Relaxed structures from a DFT study of the reaction O-AlMe2* + N2O → O-AlMe(OMe)* + N2 (oxidant's insertion; following O-H* + AlMe3 → O-AlMe2* + CH4; the grafted Al is bonded to one O and one OH of the surface) on hydroxylated α-Al2O3(0001), with 15.3 bridging OH per nm²

They can include metastable forms and reference structures, such as a clean host or a free molecule. Learned potentials proposed many of the starting structures, and made any amorphous part.

A slab (Al50C2H26O85), relaxed in r2SCAN+rVV10 with the first 35 atoms held:
163
Lattice="12.5758 0 0 -6.2879 10.891 0 0 0 25" pbc="T T F"
Al 0.001 0 6
Al 8.085 1.556 6
Al 3.594 3.112 6
Al -0.897 4.668 6
Al 7.187 6.224 6
Al 2.696 7.78 6
Al -1.796 9.335 6
O 11.002 0.59 6.137
O 1.299 1.069 6.137
O 3.871 1.453 6.137
O 6.511 2.146 6.137
O 9.383 2.625 6.137
O -0.621 3.009 6.137
O 2.019 3.702 6.137
O 4.892 4.181 6.137
O 7.464 4.565 6.137
O -2.472 5.258 6.137
O 0.401 5.737 6.137
O 2.972 6.121 6.137
O 5.612 6.814 6.137
O -4.091 7.293 6.137
O -1.519 7.677 6.137
O 1.121 8.369 6.137
O 3.994 8.848 6.137
O 6.565 9.233 6.137
O -3.37 9.925 6.137
O -0.498 10.404 6.137
O 2.074 10.788 6.137
Al 5.39 1.038 7.002
Al 0.899 2.594 7.002
Al 8.984 4.149 7.002
Al 4.492 5.705 7.002
Al 0.001 7.261 7.002
Al -4.49 8.817 7.002
Al 3.594 10.373 7.002
Al 2.695 0.519 7.283
Al 10.78 2.073 7.28
Al 6.29 3.63 7.281
Al 1.798 5.188 7.281
Al -2.695 6.743 7.278
Al 5.39 8.299 7.282
Al 0.9 9.854 7.28
O 4.275 0.068 8.284
O 6.788 0.557 8.277
O 9.599 0.931 8.277
O -0.212 1.621 8.277
O 2.298 2.122 8.288
O 5.109 2.491 8.286
O 7.868 3.175 8.281
O 10.377 3.67 8.271
O 0.62 4.047 8.284
O 3.381 4.729 8.284
O 5.89 5.222 8.282
O 8.697 5.599 8.278
O -1.12 6.29 8.271
O 1.4 6.784 8.277
O 4.208 7.153 8.279
O 6.971 7.845 8.279
O -3.093 8.34 8.277
O -0.285 8.713 8.279
O 2.477 9.399 8.279
O 4.994 9.893 8.276
O -4.773 10.27 8.279
Al -0.909 4.666 9.141
Al 7.19 6.223 9.15
Al 0.002 0.001 9.151
Al 8.089 1.549 9.151
Al 3.601 3.111 9.157
Al 2.698 7.78 9.16
Al -1.8 9.336 9.154
Al 5.39 1.032 9.614
Al 0.899 2.598 9.618
Al 8.977 4.144 9.611
Al 4.496 5.705 9.61
Al -0.012 7.276 9.598
Al -4.491 8.817 9.612
Al 3.593 10.365 9.613
O -0.637 3.228 10.437
O 0.183 5.643 10.432
O 8.362 0.112 10.462
O 11.19 0.475 10.462
O 1.12 0.971 10.47
O 3.867 1.679 10.467
O 6.701 2.026 10.464
O 9.196 2.514 10.464
O 2.228 3.617 10.497
O 4.703 4.083 10.502
O 7.461 4.784 10.467
O -2.296 5.139 10.466
O 2.973 6.32 10.46
O 5.804 6.7 10.46
O 8.303 7.185 10.463
O -1.526 7.9 10.459
O 1.306 8.238 10.472
O 3.803 8.734 10.458
O 6.568 9.46 10.46
O -3.184 9.813 10.469
O -0.679 10.293 10.469
Al 1.721 5.228 11.314
Al 2.7 0.512 11.399
Al 10.781 2.067 11.382
Al 6.308 3.615 11.381
Al -2.689 6.734 11.388
Al 5.392 8.305 11.377
Al 0.911 9.836 11.389
Al 12.558 0.024 11.725
Al 8.068 1.562 11.725
Al 3.583 3.112 11.74
Al -0.922 4.669 11.718
Al 7.167 6.25 11.718
Al -1.81 9.347 11.726
Al 2.665 7.754 11.754
O 5.141 2.625 12.548
O 0.644 4.188 12.479
O 4.257 7.335 12.535
O 6.947 0.427 12.613
H 4.828 0.59 12.65
O 9.61 1.093 12.562
O -0.42 1.548 12.617
O 2.452 2.007 12.616
H 0.323 2.177 12.63
O 7.667 3.092 12.625
O -2.043 3.547 12.609
O 6.034 5.108 12.614
O 8.702 5.763 12.569
O -1.313 6.195 12.618
O 6.772 7.77 12.619
O -2.937 8.215 12.609
H 7.529 8.379 12.647
O -0.265 8.853 12.562
O 2.273 9.296 12.628
O 5.141 9.787 12.601
O -4.764 10.439 12.569
O -2.214 10.868 12.628
H 8.427 3.698 12.652
H 4.265 5.069 12.721
O 1.689 6.547 12.665
H -0.556 6.805 12.656
H 3.04 9.894 12.652
O 3.389 4.622 12.858
H 7.343 0.137 13.439
H -1.655 3.268 13.443
H 6.424 4.824 13.445
H 4.428 7.565 13.449
H -2.553 7.936 13.444
H 5.506 9.497 13.441
H 9.791 1.326 13.472
H 2.775 1.755 13.483
H 5.338 2.793 13.469
H 0.773 4.283 13.456
H 8.867 6.021 13.475
H -0.083 9.081 13.474
H -4.6 10.673 13.482
Al 2.489 5.749 14.022
O 1.384 4.68 14.883
H 4.649 6.562 15.235
H -0.48 5.475 15.326
C 3.571 6.738 15.339
H 3.418 7.823 15.287
C 0.437 5.127 15.822
H 0.822 5.955 16.433
H 3.315 6.44 16.36
H 0.171 4.311 16.502

A slab (Al50C2H26O85), relaxed in r2SCAN+rVV10 with the first 35 atoms held:
163
Lattice="12.5758 0 0 -6.2879 10.891 0 0 0 25" pbc="T T F"
Al 0.001 0 6
Al 8.085 1.556 6
Al 3.594 3.112 6
Al -0.897 4.668 6
Al 7.187 6.224 6
Al 2.696 7.78 6
Al -1.796 9.335 6
O 11.002 0.59 6.137
O 1.299 1.069 6.137
O 3.871 1.453 6.137
O 6.511 2.146 6.137
O 9.383 2.625 6.137
O -0.621 3.009 6.137
O 2.019 3.702 6.137
O 4.892 4.181 6.137
O 7.464 4.565 6.137
O -2.472 5.258 6.137
O 0.401 5.737 6.137
O 2.972 6.121 6.137
O 5.612 6.814 6.137
O -4.091 7.293 6.137
O -1.519 7.677 6.137
O 1.121 8.369 6.137
O 3.994 8.848 6.137
O 6.565 9.233 6.137
O -3.37 9.925 6.137
O -0.498 10.404 6.137
O 2.074 10.788 6.137
Al 5.39 1.038 7.002
Al 0.899 2.594 7.002
Al 8.984 4.149 7.002
Al 4.492 5.705 7.002
Al 0.001 7.261 7.002
Al -4.49 8.817 7.002
Al 3.594 10.373 7.002
Al 2.695 0.519 7.283
Al 10.78 2.073 7.28
Al 6.29 3.63 7.281
Al 1.798 5.188 7.281
Al -2.695 6.743 7.278
Al 5.39 8.299 7.282
Al 0.9 9.854 7.28
O 4.275 0.068 8.284
O 6.788 0.557 8.277
O 9.598 0.931 8.277
O -0.212 1.621 8.277
O 2.298 2.122 8.288
O 5.108 2.491 8.286
O 7.868 3.175 8.281
O 10.377 3.67 8.271
O 0.62 4.047 8.284
O 3.381 4.729 8.284
O 5.89 5.222 8.282
O 8.697 5.599 8.277
O -1.12 6.29 8.271
O 1.4 6.784 8.277
O 4.208 7.153 8.28
O 6.971 7.845 8.279
O -3.093 8.34 8.277
O -0.285 8.713 8.28
O 2.477 9.399 8.279
O 4.993 9.893 8.276
O -4.773 10.27 8.279
Al -0.908 4.665 9.141
Al 7.19 6.223 9.149
Al 0.002 0.001 9.151
Al 8.088 1.549 9.15
Al 3.6 3.111 9.157
Al 2.698 7.78 9.16
Al -1.8 9.336 9.154
Al 5.39 1.032 9.614
Al 0.899 2.598 9.618
Al 8.977 4.144 9.611
Al 4.495 5.705 9.61
Al -0.012 7.275 9.599
Al -4.491 8.818 9.612
Al 3.593 10.365 9.613
O -0.637 3.227 10.438
O 0.184 5.643 10.433
O 8.362 0.112 10.462
O 11.19 0.475 10.462
O 1.119 0.971 10.471
O 3.866 1.679 10.467
O 6.7 2.025 10.464
O 9.195 2.513 10.464
O 2.226 3.617 10.497
O 4.703 4.083 10.501
O 7.461 4.785 10.466
O -2.296 5.139 10.465
O 2.973 6.32 10.461
O 5.804 6.7 10.46
O 8.303 7.185 10.463
O -1.526 7.9 10.459
O 1.306 8.237 10.473
O 3.802 8.734 10.458
O 6.568 9.46 10.46
O -3.184 9.813 10.47
O -0.679 10.293 10.469
Al 1.722 5.226 11.317
Al 2.7 0.512 11.4
Al 10.781 2.067 11.382
Al 6.308 3.615 11.38
Al -2.689 6.734 11.388
Al 5.392 8.305 11.376
Al 0.911 9.836 11.389
Al 12.558 0.025 11.726
Al 8.068 1.561 11.724
Al 3.584 3.112 11.738
Al -0.924 4.67 11.717
Al 7.168 6.25 11.718
Al -1.809 9.347 11.726
Al 2.664 7.753 11.755
O 5.142 2.625 12.548
O 0.641 4.189 12.483
O 4.257 7.335 12.535
O 6.947 0.427 12.613
O 9.61 1.091 12.56
O -0.421 1.549 12.619
O 2.451 2.01 12.615
H 0.322 2.178 12.631
O 7.667 3.091 12.625
O -2.046 3.547 12.607
O 6.034 5.109 12.612
O 8.702 5.763 12.568
O -1.314 6.195 12.618
O 6.772 7.77 12.619
O -2.937 8.215 12.609
H 7.529 8.379 12.647
O -0.265 8.853 12.561
O 2.273 9.296 12.629
O 5.141 9.787 12.602
O -4.765 10.439 12.57
O -2.214 10.868 12.628
H 4.827 0.591 12.651
H 8.427 3.698 12.651
H 4.264 5.078 12.704
O 1.688 6.546 12.671
H -0.557 6.803 12.659
H 3.041 9.893 12.651
O 3.39 4.627 12.845
H 7.346 0.135 13.437
H -1.661 3.27 13.441
H 6.421 4.825 13.445
H 4.429 7.566 13.448
H -2.552 7.935 13.443
H 5.509 9.496 13.44
H 9.79 1.32 13.471
H 2.764 1.768 13.489
H 5.337 2.794 13.469
H 0.749 4.291 13.46
H 8.87 6.019 13.474
H -0.08 9.08 13.472
H -4.598 10.672 13.483
Al 2.494 5.744 14.022
O 1.415 4.652 14.88
H 4.647 6.569 15.247
C 3.568 6.745 15.338
H 3.413 7.829 15.269
C 0.675 4.955 16.034
H 0.246 5.966 16.008
H -0.155 4.249 16.14
H 3.302 6.464 16.361
H 1.295 4.877 16.935

A slab (Al50C2H26O85), relaxed in r2SCAN+rVV10 with the first 35 atoms held:
163
Lattice="12.5758 0 0 -6.2879 10.891 0 0 0 25" pbc="T T F"
Al 0.001 0 6
Al 8.085 1.556 6
Al 3.594 3.112 6
Al -0.897 4.668 6
Al 7.187 6.224 6
Al 2.696 7.78 6
Al -1.796 9.335 6
O 11.002 0.59 6.137
O 1.299 1.069 6.137
O 3.871 1.453 6.137
O 6.511 2.146 6.137
O 9.383 2.625 6.137
O -0.621 3.009 6.137
O 2.019 3.702 6.137
O 4.892 4.181 6.137
O 7.464 4.565 6.137
O -2.472 5.258 6.137
O 0.401 5.737 6.137
O 2.972 6.121 6.137
O 5.612 6.814 6.137
O -4.091 7.293 6.137
O -1.519 7.677 6.137
O 1.121 8.369 6.137
O 3.994 8.848 6.137
O 6.565 9.233 6.137
O -3.37 9.925 6.137
O -0.498 10.404 6.137
O 2.074 10.788 6.137
Al 5.39 1.038 7.002
Al 0.899 2.594 7.002
Al 8.984 4.149 7.002
Al 4.492 5.705 7.002
Al 0.001 7.261 7.002
Al -4.49 8.817 7.002
Al 3.594 10.373 7.002
Al 2.694 0.517 7.282
Al 10.779 2.073 7.281
Al 6.291 3.63 7.281
Al 1.797 5.191 7.279
Al -2.694 6.743 7.279
Al 5.39 8.298 7.281
Al 0.9 9.854 7.281
O 4.273 0.071 8.286
O 6.786 0.56 8.279
O 9.599 0.932 8.279
O -0.213 1.62 8.281
O 2.296 2.118 8.288
O 5.105 2.491 8.287
O 7.87 3.174 8.282
O 10.384 3.667 8.278
O 0.617 4.044 8.284
O 3.38 4.728 8.279
O 5.892 5.22 8.279
O 8.702 5.596 8.278
O -1.12 6.292 8.271
O 1.4 6.786 8.274
O 4.211 7.154 8.275
O 6.974 7.842 8.278
O -3.093 8.341 8.276
O -0.287 8.717 8.278
O 2.477 9.402 8.277
O 4.993 9.893 8.275
O -4.775 10.27 8.28
Al 3.596 3.114 9.148
Al -0.905 4.672 9.147
Al 6.286 10.887 9.15
Al 8.089 1.551 9.154
Al 7.194 6.218 9.15
Al 2.7 7.785 9.163
Al -1.8 9.336 9.156
Al 5.389 1.036 9.617
Al 0.896 2.591 9.609
Al 8.986 4.142 9.617
Al 4.503 5.709 9.602
Al -0.01 7.282 9.601
Al -4.492 8.808 9.611
Al 3.588 10.365 9.616
O 0.192 5.642 10.428
O 2.977 6.331 10.435
O 5.814 6.692 10.449
O 8.358 0.12 10.462
O 11.187 0.471 10.468
O 1.108 0.966 10.478
O 3.856 1.683 10.477
O 6.693 2.034 10.47
O 9.202 2.515 10.473
O -0.611 3.217 10.473
O 2.214 3.613 10.487
O 4.699 4.084 10.492
O 7.466 4.78 10.466
O -2.28 5.131 10.468
O 8.312 7.179 10.465
O -1.525 7.905 10.459
O 1.304 8.25 10.466
O 3.8 8.734 10.455
O 6.561 9.446 10.457
O -3.189 9.811 10.467
O -0.688 10.3 10.472
Al 1.759 5.263 11.291
Al 2.685 0.506 11.379
Al 10.786 2.062 11.402
Al 6.303 3.623 11.394
Al -2.673 6.73 11.391
Al 5.382 8.275 11.381
Al 0.906 9.846 11.394
Al 8.067 1.569 11.729
Al 3.586 3.129 11.717
Al -0.889 4.667 11.726
Al 7.179 6.239 11.719
Al -1.816 9.358 11.733
Al 6.247 10.858 11.721
Al 2.652 7.767 11.771
O 4.245 7.305 12.498
O 4.044 0.006 12.621
O 6.934 0.443 12.607
O 9.606 1.099 12.569
O 2.38 2.064 12.622
O 5.108 2.643 12.571
O 7.661 3.094 12.629
H 1.069 3.406 12.632
O -1.993 3.538 12.618
O 0.716 4.301 12.554
O 6.033 5.11 12.604
O 8.719 5.755 12.567
O -1.288 6.195 12.606
O 1.626 6.586 12.635
O 6.774 7.754 12.616
O -2.931 8.215 12.616
H 7.531 8.361 12.641
O -0.273 8.878 12.562
O 2.266 9.314 12.628
O 5.118 9.744 12.592
O -4.766 10.443 12.554
H 4.804 0.611 12.653
O -0.453 1.456 12.668
H 8.408 3.716 12.66
H 4.083 5.183 12.697
H -0.523 6.795 12.65
H 3.035 9.908 12.656
H 0.387 1.909 12.786
O 3.263 4.641 12.768
H 7.3 0.159 13.447
H 4.394 7.376 13.442
H -2.543 7.934 13.449
H 9.782 1.325 13.482
H 2.717 1.798 13.483
H 5.289 2.857 13.486
H -1.631 3.309 13.479
H 6.388 4.854 13.458
H 8.882 5.998 13.478
H -0.062 9.04 13.481
H 5.427 9.455 13.453
H -4.564 10.552 13.482
Al 2.186 5.628 14.031
H 0.047 3.148 14.912
H -0.794 4.715 14.914
H 4.555 6.309 15.038
O 1.251 4.81 15.226
C 3.497 6.555 15.208
H 3.413 7.65 15.171
C 0.038 4.155 15.365
H 3.289 6.275 16.244
H -0.192 4.02 16.429

A molecule (N2), relaxed in r2SCAN+rVV10:
2
N2
N 0.262 -0.003 -0.479
N -0.262 0.003 0.479
